Calculated properties

We ran r2SCAN on Pt$_{2}$AlSn [P2$_{1}$/m] and found that its nearest neighbours (Pt–Al) is 2.55 Å and its nearest neighbours (Pt–Sn) is 2.76 Å.